Computed values

rev-vdW-DF2 predicts that Ti2MoAl5 (No. 123) has a density of states within about 0.4 eV of the Fermi level of 0.710 states/eV per atom. DFT-r2SCAN predicts that ScCu6Si2 (No. 123) has a density of states within about 0.4 eV of the Fermi level of 0.332 states/eV per atom. r²SCAN-L predicts that BaHg2Ga3 (P6/mmm) has a density of states within about 0.4 eV of the Fermi level of 0.394 states/eV per atom. mBEEF gives a chlorine atom occupying a sulfur lattice site (Cl_S) (site 4 of 5) in Sn4S5Te3 (No. 156) (site fraction 1/15) a density of states within about 0.4 eV of the Fermi level of 0.363 states/eV per atom.